Simulation summary

MnCo5Pt2 in I4/mmm | hybrid DFT (HSE06) | density of states N(E) averaged over approximately E_F ± 0.4 eV 0.279 states/eV per atom | spin polarization ratio near the Fermi energy -37.21 % | maximum local spin moment 4.076 μB
SiSeSF5 in Cm | HSE06+D3(BJ) | density of states N(E) averaged over approximately E_F ± 0.4 eV 0.077 states/eV per atom | highest Gamma-point phonon wavenumber of the calculated cell 831.6 1/cm
BaCaAg2Sn2 in C2 | rev-vdW-DF2 | density of states N(E) averaged over approximately E_F ± 0.4 eV 0.345 states/eV per atom
MgIrNiGa in I-4m2 | DFT-PBEsol | density of states N(E) averaged over approximately E_F ± 0.4 eV 0.392 states/eV per atom
NiPt5Cu4Ga2 in C2/m, pressurized to 12 GPa | DFT (LDA) | density of states N(E) averaged over approximately E_F ± 0.4 eV 0.418 states/eV per atom
Nb8Ni3Ru in C2/m, -1% biaxial strain in the (001) plane | optB88-vdW | density of states N(E) averaged over approximately E_F ± 0.4 eV 0.995 states/eV per atom
WNbS2Se2 in Cm | rVV10 | density of states N(E) averaged over approximately E_F ± 0.4 eV 0.418 states/eV per atom
Rh3Pt6Zn2Cd in C2/m | vdW-DF2 | density of states N(E) averaged over approximately E_F ± 0.4 eV 0.974 states/eV per atom | alloy formation enthalpy from the Cmmm parent compounds RhPt2Zn and RhPt2Cd 4.222 meV per atom
SnPt2S2Te4 in C2/m | DFT (LDA) | density of states N(E) averaged over approximately E_F ± 0.4 eV 0.296 states/eV per atom
Ti8Fe3Ni in P422 | DFT-PBEsol | density of states N(E) averaged over approximately E_F ± 0.4 eV 1.246 states/eV per atom | elastic stiffness constant C11 185.0 GPa | elastic stiffness constant C12 186.1 GPa | elastic stiffness constant C13 91.53 GPa | elastic stiffness constant C33 262.0 GPa | elastic stiffness constant C44 30.35 GPa
HfMoGe in Pnma, ε_biax = +4.5% in the (100) plane, all other strains zero | WC | density of states N(E) averaged over approximately E_F ± 0.4 eV 0.539 states/eV per atom
Ge3Bi2S6 in R3m | DFT (r2SCAN) | density of states N(E) averaged over approximately E_F ± 0.4 eV 0.173 states/eV per atom
YZn2AlGa in F222 | HSE12 | density of states N(E) averaged over approximately E_F ± 0.4 eV 0.183 states/eV per atom | highest Gamma-point phonon wavenumber of the calculated cell 297.8 1/cm
Ti3Ta3C2N4 in P3m1, on the lattice of Ti3V3C2N4 | WC | density of states N(E) averaged over approximately E_F ± 0.4 eV 0.329 states/eV per atom
Ti2Co3NiAl6 in I4mm, at 1.5 GPa | HISS | density of states N(E) averaged over approximately E_F ± 0.4 eV 0.275 states/eV per atom
LaAuZn2Ga in F222 | DFT-PBEsol | density of states N(E) averaged over approximately E_F ± 0.4 eV 0.618 states/eV per atom | highest Gamma-point phonon wavenumber of the calculated cell 231.6 1/cm
Cu10InSn in C2/m | DFT (r2SCAN) | density of states N(E) averaged over approximately E_F ± 0.4 eV 0.271 states/eV per atom | highest Gamma-point phonon wavenumber of the calculated cell 235.9 1/cm
Cr2FeIr9 in P-3m1 | DFT (LDA) | density of states N(E) averaged over approximately E_F ± 0.4 eV 1.027 states/eV per atom | spin polarization ratio near the Fermi energy 10.82 % | maximum local spin moment 2.163 μB
Pt3Se8 in R-3 | vdW-DF2 | density of states N(E) averaged over approximately E_F ± 0.4 eV 0.696 states/eV per atom
MnVSe4 in P2/m | hybrid DFT (HSE06) | density of states N(E) averaged over approximately E_F ± 0.4 eV 0.249 states/eV per atom | spin polarization ratio near the Fermi energy 56.79 % | maximum local spin moment 3.699 μB
Hf2ZrGa3Al6 in Fmmm, pressurized to 6 GPa | DFT (r2SCAN) | density of states N(E) averaged over approximately E_F ± 0.4 eV 0.280 states/eV per atom
Zr3Sc3Ru2Rh4 in I4/mmm | TM | density of states N(E) averaged over approximately E_F ± 0.4 eV 0.502 states/eV per atom
MoRuNi2 in C2/m | DFT-PBEsol | density of states N(E) averaged over approximately E_F ± 0.4 eV 0.957 states/eV per atom | highest Gamma-point phonon wavenumber of the calculated cell 256.6 1/cm
CaEu2Zn2Ga in I4mm | DFT-PBEsol | density of states N(E) averaged over approximately E_F ± 0.4 eV 1.970 states/eV per atom | spin polarization ratio near the Fermi energy 69.26 % | G_H 26.07 GPa | Young's modulus (Voigt–Reuss–Hill average) 64.58 GPa | highest Gamma-point phonon wavenumber of the calculated cell 177.8 1/cm | maximum local spin moment 6.804 μB
Sr2Au2Sn in C2/m | hybrid DFT (HSE06) | density of states N(E) averaged over approximately E_F ± 0.4 eV 0.239 states/eV per atom | highest Gamma-point phonon wavenumber of the calculated cell 135.2 1/cm
V9Ti2Re in Cmmm | DFT (LDA) | density of states N(E) averaged over approximately E_F ± 0.4 eV 1.485 states/eV per atom
Sc2C in Fd-3m | DFT-PBEsol | density of states N(E) averaged over approximately E_F ± 0.4 eV 0.796 states/eV per atom
Ca8ZnAg3 in P422 | DFT (r2SCAN) | density of states N(E) averaged over approximately E_F ± 0.4 eV 0.740 states/eV per atom | highest Gamma-point phonon wavenumber of the calculated cell 177.6 1/cm
Mn6GaSn2Si3 in Cmmm | DFT (LDA) | density of states N(E) averaged over approximately E_F ± 0.4 eV 1.027 states/eV per atom | spin polarization ratio near the Fermi energy -37.32 % | maximum local spin moment 1.449 μB
MnRu2Ga in R-3m | PBEsol+SOC | density of states N(E) averaged over approximately E_F ± 0.4 eV 0.474 states/eV per atom | maximum local spin moment 2.506 μB | magnitude of the largest atomic orbital magnetic moment 0.026 μB
HfZrCo2Zn in C2 | hybrid DFT (HSE06) | density of states N(E) averaged over approximately E_F ± 0.4 eV 0.535 states/eV per atom
Al2Pt in I4/mcm, on the lattice of Al2Cu | DFT-PBEsol | density of states N(E) averaged over approximately E_F ± 0.4 eV 0.317 states/eV per atom | direction-averaged Drude plasma frequency 7.220 eV | unscreened plasma energy in the basal plane 7.632 eV | intraband plasma frequency ω_p (E ∥ c) 6.316 eV | ⟨ρλ⟩ (orientational average) 9.131 10⁻¹⁶ Ω m² | (ρλ)_ab 8.497 10⁻¹⁶ Ω m²